DFT results

Calculations on Ga on the In site (5-fold site) in CaAg2In2 in Fmmm (1 out of 12) with DFT-LDA (remark: doubtful: it includes the strain energy of another functional's geometry) yield a substitution energy of -0.15 eV.
With r2SCAN meta-GGA, we obtain for vanadium on the Ti site (site 1 of 2) in Ti4NbC3N2 in R-3m (1 out of 16) a substitution energy of 1.40 eV.